Calculated properties

When wurtzite mercuric sulfide is calculated with r2SCAN+rVV10, the energy of formation is -0.20 eV per atom. In experiments on HgS (phase not stated), the formation enthalpy is -58.2 kJ/mol (298 K).

We ran r2SCAN+U on Sr₇Mn₄O₁₅ (strontium manganese oxide) (I4/mmm, tetragonal) and found that its energy of formation is -2.70 eV per atom.

We ran HSE06 on CaSn₂O₅ (calcium tin oxide) (Cmcm, orthorhombic) and found that its energy of formation is -1.99 eV per atom.

We ran r2SCAN on Ca₂Rh₃Sb (calcium rhodium antimonide) (R3̄m, rhombohedral) and found that its energy of formation is -0.69 eV per atom.

We ran r2SCAN on CsZnVO₄·H₂O (P1, triclinic) and found that its energy of formation is -1.92 eV per atom.

We ran r2SCAN on YZrFe₄ intermetallic (F4̄3m, cubic) and found that its energy of formation is -0.08 eV per atom.

We ran r2SCAN on V2S5 (Fdd2) and found that its energy of formation is -0.63 eV per atom.

When BaPdSc₄O₄(OH)₈ (P1̄, triclinic) is calculated with r2SCAN+rVV10, the energy of formation is -2.27 eV per atom.